First-principles data

## lutetium niobate (space group P2_1)
PBE results
remark: doubtful
hole mass (harmonic mean over directions): 2.239 m_e